| crystal | symmetry | case | theory | result |
|---|---|---|---|---|
| Cu5Hg | Cmmm | - | DFT-PBEsol | formation energy 0.07 eV/atom |
| Cu4Ni3Ru | Cmm2, #35 | under +1.12% shear between [010] and [100] | PBEsol+DMFT | largest lasting moment of a d shell in the paramagnet 0.438 μB; largest instantaneous moment of a d shell 1.518 μB; mass enhancement of the quasiparticles 1.774 |